Formula	Symmetry	Theory	Remark	Formation energy [eV per atom]
VCu2	I4/mmm	HSE06	doubtful: it includes the strain energy of another functional's geometry	0.15
Cd3HgBeSTe4	Pm	r2SCAN	-	-0.44
WSnS2Te2	Cm	LDA	doubtful: it includes the strain energy of another functional's geometry	-0.18
HfTiSi	P-62m	r2SCAN+SOC	-	-0.80
Pb7Sn2	P-31m	PET-MAD-S 1.6 (machine-learned potential)	-	0.06
Ni4CuAg2	Cmcm	r2SCAN	-	0.19
Au4C6Se3S3	P1	SOGGA	doubtful: it includes the strain energy of another functional's geometry	0.21
CoNi2Cu2Al5	P4mm	PBEsol	-	-0.48
Cr3Rh4	I4/mmm	HSE06	doubtful: it includes the strain energy of another functional's geometry	0.47
SrPd4Si2	P4_2/mnm	LDA	doubtful: it includes the strain energy of another functional's geometry	-0.76
TaNb2	I4/mmm	rev-vdW-DF2	doubtful: it includes the strain energy of another functional's geometry	0.00
Ir2Pt	Cmcm	PBEsol	-	0.07